Calculated properties

a free-standing (112) film of 8 cation layers cut from tetragonal (P42/nmc) Hf0.5Zr0.5O2, indexed on a 3.6 × 3.6 × 5.2 Å cell, Hf and Zr in alternate planes, with 1 × (O added as a peroxide) on each face per 37 Å² cell by r2SCAN+rVV10 (remark: not checked against measurements) -> expansion (+) or contraction (−) of the 1–2 cation layer spacing relative to bulk (numbering starts at the outermost layer, both faces averaged) -14.1 %, expansion (+) or contraction (−) of the 2–3 cation layer spacing relative to bulk (numbering starts at the outermost layer, both faces averaged) 6.0 %, expansion (+) or contraction (−) of the 3–4 cation layer spacing relative to bulk (numbering starts at the outermost layer, both faces averaged) 3.1 %, expansion (+) or contraction (−) of the 4–5 cation layer spacing relative to bulk (numbering starts at the outermost layer, both faces averaged) -3.7 %
Pca2_1 ZrO2 (111) slab in vacuum (5 cation layers), polar axis [001], adsorbed species: OH⁻ (positive face) and H⁺ (negative face), 2 each per 46 Å² by r2SCAN+rVV10 (remark: not checked against measurements) -> percent change in the distance between cation planes 1 and 2 with respect to the bulk (counting from the positively polarized surface) -0.8 %, percent change in the distance between cation planes 2 and 3 with respect to the bulk (counting from the positively polarized surface) -2.5 %, percent change in the distance between cation planes 3 and 4 with respect to the bulk (counting from the positively polarized surface) -2.4 %, percent change in the distance between cation planes 4 and 5 with respect to the bulk (counting from the positively polarized surface) -0.8 %